Compound; System; Method; Remark; log10 of the ratio of the uptake rate on Cu(111) to that on SiO2 at 150 °C
bare Cu(111) vs. a-SiO2 (4.1 OH/nm²); "initial uptake of tetrakis(ethylmethylamido)hafnium after the inhibitor acetic acid (100 Pa; a full layer wherever it stays), p_precursor = 10 Pa"; transition-state theory on rev-vdW-DF2//r2SCAN+rVV10 (no better than guessing on published processes); "this method missed its lab check on sticking probabilities; first steps on ideal surfaces, not a film's selectivity; one patch of a glass that a learned potential made; the slab has a lower form; this approach missed its lab check on selectivity; uptake on Cu(111) is rough; uptake on SiO2 is rough"; -23.8